Simulation summary

## CHOH(ads) on NiAl(100) with Al termination
rev-vdW-DF2 results
remark: this method missed its lab check
formation energy (against CH4(g), H2O(g) and H2(g)): 0.82 eV

## Ru (space group Fm-3m), in tension along [110], other stresses relaxed
DFT-r2SCAN results
lowest phonon frequency (over a small supercell's wavevectors without the translations, negative if imaginary, at 2.5% tensile strain): 2.06 THz

## bare Ti(0001) surface, ordered monolayer of the amine C6H7N (R-NH2 → RNH2*, R = phenyl), 3.85 molecules per nm², 2 per cell
BEEF-vdW on rev-vdW-DF2 geometries results
remark: not checked against measurements; r2SCAN+rVV10's magnetism here may be an artefact; not every molecule is bonded to the surface; a ring has leant over, and binds through its carbons; without spin, though the layer may be magnetic
reaction energy per molecule (from the uncoated surface and the gas, negative if favourable): -1.70 eV

## Si$_{3}$N$_{4}$ (amorphous, rearranged, with NH$_{2}$ and NH), one impact of a neutral 50 eV Ar atom, incident at 75° from the normal, on a line that passes 0.93 Å from H 0.8 Å below the top and 1.55 Å from N 1.4 Å below the top, slab at 0 K, at the moment of the greatest force on the projectile
r2SCAN+rVV10 on r2SCAN geometries results
remark: not checked against measurements; one trajectory, not a mean; a learned potential made the glass
potential energy (relative to the slab at rest and the projectile far away): 5.37 eV